Relaxed structures from a DFT study of interstitial Hf at the Lomer edge dislocation in Si (Fd-3m)

They can include metastable forms and reference structures, such as a clean host or a free molecule. Learned potentials proposed many of the starting structures, and made any amorphous part.

The defect in the dipole's cell (HfSi560, charge +1, net moment 1 μB), relaxed in r2SCAN:
561
Lattice="19.118 -19.3038 -1.9265 19.1181 19.3038 1.9234 0 0 15.3992" pbc="T T T"
Si 21.313 -15.769 0.029
Si 15.915 -11.66 -0.002
Si 19.66 -11.691 0.003
Si 23.488 -11.705 0.001
Si 12.154 -11.565 -0.005
Si 25.464 -10.357 -0.002
Si 10.216 -10.298 -0.004
Si 14.063 -10.281 -0.004
Si 17.798 -10.292 -0.001
Si 21.577 -10.307 -0.001
Si 8.256 -6.464 -0.002
Si 12.103 -6.459 -0.003
Si 15.819 -6.294 -0.003
Si 19.527 -6.178 -0.003
Si 23.391 -6.156 -0.004
Si 27.322 -6.059 -0.004
Si 31.201 -6.104 -0.004
Si 10.177 -5.228 -0.002
Si 6.468 -5.009 -0.002
Si 13.888 -5.011 -0.003
Si 17.573 -4.802 -0.003
Si 21.392 -4.794 -0.003
Si 33.233 -4.827 -0.004
Si 25.279 -4.738 -0.004
Si 29.266 -4.611 -0.004
Si 8.98 -1.232 -0.003
Si 11.367 -1.231 -0.002
Si 34.447 -1.035 -0.004
Si 31.931 -0.897 -0.004
Si 14.98 -0.758 -0.003
Si 5.359 -0.744 -0.001
Si 18.863 -0.702 -0.003
Si 22.749 -0.664 -0.003
Si 1.58 -0.57 0.002
Si 26.71 -0.557 -0.005
Si 19.339 -17.132 0.065
Si 17.56 -15.681 0.081
Si 18.85 -18.565 1.911
Si 23.438 -13.091 1.937
Si 15.848 -12.968 1.926
Si 10.2 -9.012 1.919
Si 14.052 -8.996 1.921
Si 17.786 -8.96 1.924
Si 29.294 -8.957 1.926
Si 21.56 -8.926 1.925
Si 25.448 -8.93 1.925
Si 8.263 -7.745 1.921
Si 12.124 -7.737 1.92
Si 15.892 -7.605 1.922
Si 23.477 -7.551 1.924
Si 19.63 -7.54 1.923
Si 27.369 -7.494 1.927
Si 10.168 -3.981 1.921
Si 6.547 -3.702 1.921
Si 13.791 -3.709 1.92
Si 17.384 -3.447 1.921
Si 21.213 -3.426 1.921
Si 25.15 -3.345 1.923
Si 29.228 -3.182 1.947
Si 8.478 -2.463 1.922
Si 11.863 -2.47 1.92
Si 4.934 -2.081 1.925
Si 15.395 -2.091 1.922
Si 19.198 -2.045 1.922
Si 23.057 -2.017 1.923
Si 27.041 -1.91 1.928
Si 7.953 1.904 1.925
Si 12.461 1.896 1.923
Si 16.47 2.022 1.922
Si 20.34 2.056 1.921
Si 24.152 2.096 1.919
Si 27.711 2.447 1.894
Si 31.115 2.41 1.905
Si 10.209 3.108 1.922
Si 14.361 3.338 1.923
Si 6.09 3.382 1.932
Si 18.316 3.433 1.922
Si 22.156 3.458 1.921
Si 33.06 3.634 1.861
Si 25.773 3.698 1.908
Si 29.418 3.945 1.901
Si 8.263 7.48 1.924
Si 12.132 7.464 1.923
Si 16.045 7.555 1.923
Si 19.894 7.558 1.922
Si 23.629 7.625 1.92
Si 27.403 7.741 1.918
Si 10.195 8.908 1.923
Si 14.056 8.908 1.923
Si 17.961 8.943 1.923
Si 21.732 8.988 1.921
Si 25.473 9.009 1.92
Si 23.648 13.018 1.922
Si 16.012 13.074 1.922
Si 19.932 13.132 1.923
Si 17.978 14.423 1.923
Si 21.876 14.509 1.923
Hf 18.1 17.589 1.93
Si 17.667 -14.37 1.99
Si 21.448 -14.429 1.956
Si 19.602 -13.019 1.953
Si 33.27 -3.535 2.002
Si 35.197 -2.108 2.031
Si 31.428 -2.038 1.991
Si 3.998 2.087 1.953
Si 34.829 2.152 1.965
Si 19.212 -17.225 3.844
Si 21.235 -15.837 3.85
Si 12.156 -11.58 3.828
Si 10.219 -10.308 3.836
Si 14.052 -10.277 3.847
Si 17.789 -10.293 3.849
Si 8.265 -6.47 3.847
Si 12.105 -6.461 3.845
Si 15.819 -6.293 3.846
Si 19.528 -6.175 3.847
Si 23.397 -6.15 3.847
Si 10.181 -5.229 3.845
Si 6.479 -5.013 3.844
Si 13.888 -5.01 3.845
Si 17.574 -4.801 3.846
Si 21.395 -4.792 3.847
Si 25.287 -4.735 3.85
Si 8.996 -1.236 3.848
Si 11.378 -1.237 3.847
Si 5.401 -0.753 3.848
Si 14.98 -0.758 3.847
Si 18.86 -0.702 3.847
Si 22.739 -0.662 3.847
Si 35.884 -0.687 3.838
Si 31.97 -0.573 3.823
Si 26.686 -0.546 3.848
Si 12.845 0.546 3.847
Si 7.542 0.554 3.847
Si 16.794 0.67 3.847
Si 20.675 0.713 3.847
Si 24.554 0.765 3.848
Si 34.134 0.785 3.825
Si 28.157 1.236 3.843
Si 30.539 1.231 3.847
Si 10.205 4.566 3.849
Si 14.233 4.732 3.848
Si 18.134 4.803 3.847
Si 21.957 4.814 3.845
Si 25.65 5.009 3.833
Si 33.087 4.97 3.803
Si 29.364 5.208 3.825
Si 12.167 6.021 3.849
Si 16.126 6.156 3.848
Si 19.999 6.191 3.846
Si 23.714 6.303 3.839
Si 31.293 6.432 3.822
Si 27.437 6.452 3.834
Si 17.948 10.335 3.846
Si 21.718 10.332 3.842
Si 25.456 10.3 3.843
Si 19.857 11.749 3.842
Si 23.606 11.694 3.842
Si 18.067 15.832 3.841
Si 22.03 15.897 3.824
Si 20.27 17.403 3.824
Si 17.42 -15.803 3.851
Si 15.898 -11.656 3.85
Si 19.662 -11.675 3.871
Si 23.489 -11.699 3.859
Si 25.466 -10.354 3.854
Si 21.581 -10.298 3.859
Si 27.328 -6.059 3.86
Si 31.214 -6.111 3.877
Si 33.264 -4.861 3.922
Si 29.277 -4.618 3.872
Si 1.561 -0.64 3.854
Si 3.623 0.714 3.859
Si 6.197 4.768 3.86
Si 8.254 6.042 3.853
Si 14.037 10.332 3.854
Si 16.01 11.694 3.857
Si 12.104 11.774 3.858
Si 18.856 -18.57 5.772
Si 17.604 -14.452 5.771
Si 21.41 -14.468 5.771
Si 19.555 -13.07 5.771
Si 23.412 -13.114 5.77
Si 15.839 -12.973 5.772
Si 10.209 -9.031 5.771
Si 14.045 -8.993 5.771
Si 17.78 -8.957 5.772
Si 29.3 -8.957 5.783
Si 21.569 -8.908 5.772
Si 25.454 -8.924 5.776
Si 8.273 -7.756 5.77
Si 12.12 -7.735 5.771
Si 15.888 -7.604 5.771
Si 19.628 -7.539 5.772
Si 23.486 -7.54 5.773
Si 27.376 -7.493 5.781
Si 10.188 -3.986 5.772
Si 6.578 -3.715 5.772
Si 13.802 -3.711 5.771
Si 17.391 -3.446 5.771
Si 21.222 -3.423 5.771
Si 33.449 -3.371 5.774
Si 25.171 -3.335 5.772
Si 29.312 -3.121 5.771
Si 8.5 -2.47 5.772
Si 11.877 -2.471 5.771
Si 4.982 -2.088 5.772
Si 15.402 -2.091 5.771
Si 19.204 -2.044 5.772
Si 23.067 -2.013 5.772
Si 35.554 -2.026 5.776
Si 27.069 -1.895 5.773
Si 31.577 -1.903 5.768
Si 7.942 1.902 5.773
Si 12.457 1.894 5.772
Si 16.465 2.022 5.772
Si 3.959 2.056 5.782
Si 20.329 2.056 5.772
Si 24.129 2.1 5.771
Si 34.556 2.115 5.767
Si 27.652 2.475 5.766
Si 31.036 2.47 5.771
Si 10.201 3.105 5.773
Si 14.356 3.336 5.773
Si 6.061 3.364 5.777
Si 18.309 3.434 5.772
Si 22.141 3.461 5.772
Si 25.729 3.722 5.769
Si 32.952 3.725 5.766
Si 29.345 3.985 5.767
Si 8.265 7.483 5.778
Si 12.133 7.463 5.777
Si 16.048 7.556 5.774
Si 19.896 7.559 5.77
Si 23.631 7.622 5.764
Si 27.404 7.735 5.761
Si 10.198 8.909 5.78
Si 14.058 8.907 5.779
Si 17.965 8.945 5.772
Si 21.735 8.988 5.766
Si 25.476 9.007 5.764
Si 23.657 13.02 5.76
Si 16.079 13.092 5.784
Si 19.951 13.133 5.753
Si 18.053 14.5 5.807
Si 21.893 14.523 5.756
Si 19.212 -17.225 7.699
Si 17.42 -15.803 7.692
Si 21.234 -15.837 7.692
Si 15.897 -11.656 7.694
Si 19.66 -11.676 7.672
Si 23.486 -11.703 7.684
Si 12.154 -11.579 7.715
Si 25.463 -10.361 7.69
Si 10.218 -10.306 7.708
Si 14.051 -10.276 7.696
Si 17.788 -10.293 7.694
Si 21.579 -10.3 7.683
Si 8.275 -6.475 7.695
Si 12.112 -6.463 7.698
Si 15.823 -6.293 7.697
Si 19.532 -6.174 7.696
Si 23.405 -6.146 7.697
Si 31.266 -6.06 7.696
Si 27.353 -6.037 7.696
Si 10.19 -5.231 7.698
Si 6.492 -5.021 7.696
Si 13.893 -5.011 7.697
Si 17.578 -4.801 7.696
Si 21.4 -4.791 7.696
Si 33.329 -4.764 7.695
Si 25.299 -4.729 7.697
Si 29.316 -4.581 7.696
Si 9 -1.238 7.697
Si 11.382 -1.239 7.698
Si 5.408 -0.754 7.697
Si 14.982 -0.759 7.697
Si 1.547 -0.681 7.698
Si 18.86 -0.702 7.697
Si 22.738 -0.661 7.697
Si 35.915 -0.657 7.695
Si 26.684 -0.542 7.696
Si 31.983 -0.55 7.696
Si 12.847 0.545 7.697
Si 7.544 0.551 7.697
Si 3.613 0.693 7.697
Si 16.794 0.67 7.697
Si 20.673 0.714 7.697
Si 24.549 0.768 7.697
Si 34.117 0.779 7.695
Si 28.146 1.244 7.696
Si 30.529 1.24 7.696
Si 10.2 4.564 7.698
Si 14.231 4.731 7.698
Si 6.183 4.759 7.697
Si 18.131 4.804 7.697
Si 21.951 4.817 7.697
Si 25.629 5.025 7.697
Si 33.04 5.028 7.695
Si 29.337 5.233 7.696
Si 8.243 6.034 7.697
Si 12.165 6.018 7.699
Si 16.125 6.155 7.698
Si 19.996 6.193 7.696
Si 23.699 6.316 7.698
Si 27.414 6.471 7.697
Si 31.254 6.473 7.695
Si 14.055 10.343 7.702
Si 17.965 10.332 7.7
Si 21.726 10.332 7.688
Si 25.461 10.295 7.691
Si 16.04 11.702 7.711
Si 23.614 11.695 7.687
Si 12.111 11.77 7.72
Si 19.868 11.754 7.69
Si 18.293 15.896 7.709
Si 22.108 15.859 7.694
Si 20.313 17.283 7.688
Si 18.849 -18.565 9.632
Si 17.666 -14.37 9.553
Si 21.446 -14.43 9.587
Si 23.436 -13.094 9.605
Si 15.847 -12.968 9.619
Si 19.601 -13.02 9.589
Si 10.201 -9.012 9.626
Si 14.052 -8.996 9.624
Si 17.787 -8.959 9.619
Si 29.297 -8.96 9.607
Si 21.561 -8.926 9.616
Si 25.449 -8.932 9.613
Si 8.266 -7.743 9.626
Si 12.125 -7.736 9.625
Si 15.893 -7.605 9.622
Si 23.479 -7.551 9.617
Si 19.631 -7.541 9.619
Si 27.372 -7.498 9.609
Si 10.187 -3.985 9.623
Si 6.578 -3.716 9.621
Si 13.802 -3.711 9.623
Si 17.391 -3.447 9.621
Si 21.221 -3.424 9.621
Si 33.449 -3.371 9.617
Si 25.171 -3.335 9.62
Si 29.312 -3.122 9.62
Si 8.5 -2.47 9.621
Si 11.877 -2.471 9.624
Si 4.982 -2.089 9.623
Si 15.402 -2.091 9.621
Si 19.204 -2.045 9.622
Si 23.066 -2.014 9.621
Si 35.554 -2.026 9.613
Si 27.069 -1.895 9.619
Si 31.577 -1.903 9.623
Si 7.942 1.901 9.621
Si 12.457 1.893 9.622
Si 16.465 2.022 9.622
Si 3.958 2.055 9.613
Si 20.329 2.057 9.622
Si 24.129 2.101 9.622
Si 34.556 2.116 9.624
Si 27.652 2.475 9.625
Si 31.036 2.47 9.621
Si 10.201 3.104 9.621
Si 14.357 3.335 9.622
Si 6.061 3.363 9.617
Si 18.31 3.434 9.622
Si 22.14 3.461 9.622
Si 25.728 3.722 9.624
Si 32.952 3.726 9.625
Si 29.345 3.985 9.625
Si 8.261 7.475 9.619
Si 12.136 7.463 9.622
Si 16.052 7.555 9.623
Si 19.901 7.558 9.623
Si 23.628 7.63 9.627
Si 27.4 7.741 9.63
Si 10.192 8.896 9.621
Si 14.065 8.908 9.622
Si 17.972 8.94 9.623
Si 21.732 8.999 9.625
Si 25.472 9.015 9.626
Si 23.679 13.002 9.62
Si 16.111 13.125 9.622
Si 19.976 13.115 9.622
Si 18.11 14.497 9.622
Si 21.924 14.499 9.621
Si 19.338 -17.133 11.479
Si 21.313 -15.77 11.513
Si 17.56 -15.682 11.462
Si 15.914 -11.659 11.546
Si 19.66 -11.691 11.539
Si 23.488 -11.706 11.539
Si 12.154 -11.564 11.55
Si 25.464 -10.358 11.541
Si 10.216 -10.297 11.549
Si 14.063 -10.281 11.548
Si 17.798 -10.292 11.544
Si 21.577 -10.308 11.542
Si 12.107 -6.46 11.549
Si 15.821 -6.294 11.548
Si 19.529 -6.177 11.545
Si 23.394 -6.155 11.542
Si 27.327 -6.062 11.531
Si 31.213 -6.112 11.514
Si 10.182 -5.228 11.55
Si 13.89 -5.01 11.549
Si 33.263 -4.861 11.469
Si 17.575 -4.802 11.546
Si 21.395 -4.794 11.545
Si 25.284 -4.739 11.54
Si 29.275 -4.62 11.519
Si 8.995 -1.236 11.546
Si 11.378 -1.237 11.548
Si 5.401 -0.753 11.547
Si 14.981 -0.759 11.546
Si 18.86 -0.702 11.547
Si 22.739 -0.662 11.546
Si 35.883 -0.687 11.55
Si 1.559 -0.641 11.542
Si 26.686 -0.545 11.543
Si 12.845 0.545 11.547
Si 7.542 0.554 11.548
Si 3.623 0.713 11.536
Si 16.794 0.67 11.546
Si 20.675 0.713 11.546
Si 24.553 0.765 11.545
Si 28.157 1.236 11.549
Si 30.539 1.231 11.545
Si 10.205 4.563 11.545
Si 14.234 4.731 11.547
Si 6.195 4.766 11.535
Si 18.136 4.803 11.548
Si 21.958 4.815 11.549
Si 8.252 6.037 11.542
Si 12.168 6.017 11.546
Si 16.129 6.155 11.547
Si 20.001 6.192 11.549
Si 14.053 10.343 11.542
Si 17.963 10.333 11.545
Si 16.039 11.703 11.533
Si 12.108 11.769 11.524
Si 18.293 15.895 11.535
Si 22.109 15.859 11.549
Si 8.263 -6.464 11.551
Si 6.477 -5.009 11.553
Si 31.97 -0.573 11.569
Si 34.133 0.786 11.565
Si 25.648 5.013 11.559
Si 33.086 4.97 11.588
Si 29.362 5.211 11.565
Si 23.713 6.308 11.553
Si 31.292 6.433 11.568
Si 27.436 6.456 11.557
Si 21.722 10.337 11.556
Si 25.456 10.304 11.553
Si 23.609 11.701 11.557
Si 19.865 11.757 11.556
Si 20.314 17.283 11.554
Si 33.274 -3.535 13.389
Si 29.229 -3.184 13.443
Si 35.201 -2.103 13.362
Si 31.431 -2.038 13.4
Si 4 2.088 13.44
Si 34.83 2.151 13.427
Si 18.053 14.503 13.44
Si 18.87 -18.294 13.472
Si 17.658 -14.424 13.471
Si 21.444 -14.441 13.471
Si 23.434 -13.096 13.47
Si 15.87 -12.972 13.472
Si 19.587 -13.044 13.471
Si 10.202 -9.011 13.473
Si 14.053 -8.995 13.472
Si 17.788 -8.961 13.471
Si 29.294 -8.958 13.466
Si 21.562 -8.927 13.47
Si 25.448 -8.931 13.468
Si 8.264 -7.744 13.474
Si 12.125 -7.736 13.473
Si 15.894 -7.606 13.472
Si 23.477 -7.551 13.469
Si 19.631 -7.541 13.471
Si 27.369 -7.496 13.465
Si 10.169 -3.98 13.474
Si 6.547 -3.7 13.476
Si 13.792 -3.709 13.474
Si 17.385 -3.448 13.471
Si 21.213 -3.427 13.471
Si 25.149 -3.347 13.467
Si 8.478 -2.462 13.472
Si 11.864 -2.47 13.475
Si 4.935 -2.079 13.472
Si 15.396 -2.091 13.472
Si 19.198 -2.046 13.471
Si 23.057 -2.018 13.469
Si 27.041 -1.912 13.462
Si 7.952 1.903 13.47
Si 12.461 1.895 13.472
Si 16.471 2.022 13.472
Si 20.341 2.056 13.472
Si 24.152 2.097 13.474
Si 27.71 2.448 13.496
Si 31.114 2.412 13.486
Si 10.209 3.106 13.473
Si 14.361 3.336 13.472
Si 6.09 3.381 13.461
Si 18.317 3.433 13.472
Si 22.157 3.458 13.473
Si 33.061 3.634 13.53
Si 25.772 3.7 13.484
Si 29.418 3.947 13.489
Si 8.263 7.479 13.467
Si 12.133 7.463 13.467
Si 16.048 7.556 13.471
Si 19.895 7.559 13.474
Si 23.629 7.626 13.475
Si 27.402 7.743 13.475
Si 10.196 8.907 13.465
Si 14.058 8.906 13.465
Si 17.964 8.945 13.472
Si 21.732 8.99 13.476
Si 25.473 9.011 13.475
Si 23.655 13.024 13.485
Si 16.078 13.093 13.461
Si 19.951 13.135 13.493
Si 21.892 14.526 13.489
Si 12.844 0.546 15.397
Si 7.524 0.562 15.397
Si 16.796 0.67 15.396
Si 20.681 0.711 15.396
Si 3.634 0.806 15.394
Si 24.57 0.759 15.396
Si 35.517 1.013 15.397
Si 30.692 1.12 15.395
Si 28.251 1.172 15.394
Si 10.206 4.567 15.396
Si 14.233 4.732 15.396
Si 6.195 4.764 15.396
Si 18.134 4.803 15.397
Si 21.958 4.814 15.397
Si 25.645 5.017 15.396
Si 33.079 5.016 15.395
Si 29.362 5.22 15.395
Si 8.252 6.041 15.396
Si 12.168 6.022 15.396
Si 16.127 6.156 15.396
Si 19.999 6.19 15.397
Si 23.71 6.307 15.397
Si 27.433 6.458 15.396
Si 31.279 6.458 15.395
Si 14.036 10.331 15.39
Si 17.947 10.335 15.399
Si 21.717 10.333 15.401
Si 25.456 10.302 15.398
Si 16.008 11.693 15.387
Si 19.856 11.749 15.404
Si 23.606 11.695 15.4
Si 12.103 11.773 15.386
Si 18.077 15.84 15.405
Si 22.032 15.898 15.422
Si 20.266 17.398 15.42
